With GGA-PBE, we obtain for Co₃PtSi₄ (No. 146) (remark: doubtful: the average over energy may be far from the value at the Fermi level itself, and can even change the other way) a density of states within about 0.4 eV of the Fermi level of 0.354 states/eV per atom. With GGA-PBEsol, we obtain for α-WSi₂ (at a (001) biaxial strain of -1.2%) a density of states within about 0.4 eV of the Fermi level of 0.135 states/eV per atom. Calculations on ordered Sn₀.₇₅Si₁.₂₅GeC (No. 156) with DFT-LDA yield a density of states within about 0.4 eV of the Fermi level of 0.153 states/eV per atom. With GGA-PBEsol, we obtain for Hg_In (site 2 of 2) in ordered In₁.₅Al₀.₅NP (No. 35) (16.7% Hg-doped) a density of states within about 0.4 eV of the Fermi level of 0.162 states/eV per atom. With GGA-PBE, we obtain for Mn3Cu3Sn2 (Amm2) a density of states within about 0.4 eV of the Fermi level of 0.717 states/eV per atom, a spin polarisation near the Fermi level of -15.61 % and a largest spin moment on one atom of 2.706 μB. Calculations on PtSeTe (No. 164) with GGA-PBE yield a density of states within about 0.4 eV of the Fermi level of 0.388 states/eV per atom. With GFN1-xTB (tight binding), we obtain for B_C (site 2 of 2) in Si₃CGe₂ (No. 8) (25% B-doped) a density of states within about 0.4 eV of the Fermi level of 0.159 states/eV per atom. Calculations on a neutral Sc vacancy in rock-salt ScN (Fm-3m) (32-atom cell) with DFT-LDA yield a density of states within about 0.4 eV of the Fermi level of 0.255 states/eV per atom. Calculations on O_N in TaMoN₂ (No. 194) (25% O-doped) with WC yield a density of states within about 0.4 eV of the Fermi level of 0.286 states/eV per atom. With GGA-PBEsol, we obtain for W_Nb (site 3 of 3) in NbMo (No. 35) (16.7% W-doped) a density of states within about 0.4 eV of the Fermi level of 0.637 states/eV per atom. Calculations on Ga_Sn (next to 1 Ge and 3 Sn) in ordered Ge₀.₂₅Sn₀.₇₅ (No. 10) (4.17% Ga-doped) with r2SCAN+SOC yield a density of states within about 0.4 eV of the Fermi level of 0.121 states/eV per atom. Calculations on MoP (P3m1) with DFT-LDA yield a density of states within about 0.4 eV of the Fermi level of 0.400 states/eV per atom. Calculations on MoFe₃ (No. 194) with GGA-PBEsol yield a density of states within about 0.4 eV of the Fermi level of 1.249 states/eV per atom, a spin polarisation near the Fermi level of -17.68 % and a largest spin moment on one atom of 0.409 μB. Calculations on C14 HfAl₂ with r²SCAN yield a density of states within about 0.4 eV of the Fermi level of 0.319 states/eV per atom. With r²SCAN, we obtain for TiVSi₄ (No. 22) a density of states within about 0.4 eV of the Fermi level of 0.328 states/eV per atom. With GGA-PBEsol, we obtain for ordered Ge₁.₅Si₁.₅C (No. 156) a density of states within about 0.4 eV of the Fermi level of 0.273 states/eV per atom.